Calculated properties

Q: What does PBE+D4 give for the (100) surface of SiO2 [Pna21] (10.2 Å film)?
A: The ionization potential is 6.97 eV.
Experimentally, SiO2 (amorphous) has an ionisation energy of 9.4 eV.